Computed values

- Sr2TiSnO6 [I4/m, #87], in the Sr2HfSnO6 lattice: B3LYP computed band gap 4.12 eV